MACE-MPA-0 (machine-learned potential) gives titanium(III) nitride (TiN) (space group No. 221) an E − E(WC-type) of 580.5 meV per atom.